Simulation summary

crystal  symmetry  functional  remark  energy relative to the composition-weighted average of AlInN₂ and ScInN₂ in their P3m1 forms [meV/atom]
trigonal Sc₂AlIn₃N₆ (scandium aluminum indium nitride)  P31m  r²SCANh  doubtful: it includes the strain energy of another functional's geometry  -8.750